DFT results

## In3 K3 O8 Rh1 [R-3m]
hybrid DFT (HSE06) results
calculated minimum vertical gap between the valence and conduction bands: 1.60 eV